Formula, System, Method, Remark, Energetically favored charge state across the whole bandgap of monolayer (ML) MoS₂ [e]
O dangling bond (backed by two Al) with F in place of the O near the interface of amorphous Al2O3 on monolayer MoS2, "z = 1.7 Å into amorphous Al₂O₃, with z = 0 at interface 1", r2SCAN+rVV10, one site in one model; shallow levels aren't counted, 0.00
vacant O site near the amorphous SiO₂/monolayer MoS₂ interface, "5.1 Å from interface 1 in a-SiO₂, coordinated by 2 Si", r2SCAN+rVV10, one site in one model; shallow levels aren't counted, 0.00